{"formula": "H abstraction from (CH₃)₂NNH₂* forming CH₃N(CH₂)NH₂* and H* on Rh(111) functionalized with 1.9 acac per nm²", "case": "1.57 nm² cell, acac: acetylacetonate", "xc": "rev-vdW-DF2", "remark": "the barrier may be too high, as the path starts above the reactants' lowest state", "C-H separation at the saddle point for the dissociating bond [Å]": 1.57, "TS imaginary mode frequency with a frozen slab (absolute value) [cm⁻¹]": 889, "Q_ads^TS (Bader, net) [e]": 0.35, "change in forward activation energy on including zero-point energy [eV]": -0.19}
{"formula": "the reaction Ru(dmpd)2* + O* → Ru(CH3C(CH)CHC(CH2)CH3)(dmpd)* + OH* on Ru(10-15) precovered with 5.9 O per nm²", "case": "1.69 nm² cell, dmpd: 2,4-dimethylpentadienyl", "xc": "rev-vdW-DF2", "remark": "the layer rearranges into a higher form than its reference, and a lower one may exist; the search may have missed a lower arrangement of the layer", "C-H separation at the saddle point for the dissociating bond [Å]": 1.39, "H-O bond length in the transition state (forming bond) [Å]": 1.30, "TS imaginary mode frequency with a frozen slab (absolute value) [cm⁻¹]": 1377, "Q_ads^TS (Bader, net) [e]": -0.99, "change in forward activation energy on including zero-point energy [eV]": -0.14}